DFT results

According to MACE-MPA-0 (machine-learned potential), the β-ZrSi (010) surface [Cmcm] (film 10.0 angstroms in thickness) has a γ_surf of 1.9 J m-2.